{"formula": "reaction [Cr(OH)(H2O)4]⁺ ⇌ [Cr(OH)2(H2O)2] + H2O + H⁺ in aqueous solution", "xc": "PBE0-D3(BJ)/SMD//B3LYP-D4 with 12 explicit outer waters", "remark": "the same calculation in ωB97M-V/SMD missed its lab check; the method's mean absolute error on like measurements is 2.2 log units", "pKa at 25 °C": 7.4}